Computed values

Formula, Space group, Method, Result
KOsONBr5, P-1, r²SCAN+rVV10, mean Bader basin volume (K) 21.7 Å³; mean Bader basin volume (Os) 14.4 Å³; mean Bader basin volume (O) 16.3 Å³; mean Bader basin volume (N) 11.0 Å³; mean Bader basin volume (Br) 35.4 Å³
Y4MgRu3, P4/mmm, r2SCAN, interband ε2 (3 eV) 12; interband ε2 (5 eV) 8.1
La3Ga2Si2, C2/m, r2SCAN, absorption of a small sphere in water (400 to 700 nm) 13 μm²/μm³; absorption of a small sphere in water (700 to 1350 nm) 5.1 μm²/μm³
Na2Sc2RhO6, C2/m, r2SCAN, energy above hull 60 meV/atom; cohesive energy 5.44 eV/atom; density 4.09 g/cm³
CaAu2P4, Fddd, r2SCAN, formation energy -0.44 eV/atom
Ac5Sn2O12, C2/m, HSE06, calculated band gap 0.00 eV
Cs3La2PuSe6, C2/m, r²SCAN+rVV10, energy above hull 3 meV/atom; cohesive energy 4.56 eV/atom; density 5.50 g/cm³; formation energy with spin-orbit coupling -1.998 eV/atom
Ba2Au3Sn6, P-62m, r2SCAN, resistivity times mean free path along worst axis 40.8 ×10⁻¹⁶ Ω m²
CuZnW2O8, P1, r2SCAN, magnetic moment 0.00 μB/atom
ZrAu4Zn3, R-3m, r2SCAN, mean Bader basin volume (Zr) 13.8 Å³; mean Bader basin volume (Au) 21.5 Å³; mean Bader basin volume (Zn) 12.0 Å³
EuCuP, P6_3/mmc, r2SCAN, states at the Fermi level per eV per atom of its element (Eu 5d) 0.24; states at the Fermi level per eV per atom of its element (Eu 4f) 0.84; states at the Fermi level per eV per atom of its element (Cu 3d) 0.041; states at the Fermi level per eV per atom of its element (P 3p) 0.099
Ag4Sn3Te8, R-3m, r²SCAN+rVV10, "electrons per atom (filled shells, Ag 4d) 9.8; band centre from the Fermi level (filled shells, Ag 4d) -4.47 eV; electrons per atom (filled shells, Sn 5s) 1.5; band centre from the Fermi level (filled shells, Sn 5s) -7.69 eV; electrons per atom (filled shells, Sn 5p) 2.2; electrons per atom (filled shells, Te 5s) 1.8"